Simulation summary

At the LDA level, the (11-20) facet of hcp zirconium (11.1 Å film) shows a D(E) averaged from about 0.2 eV below to about 0.2 eV above EF of 1.163 states/eV per atom.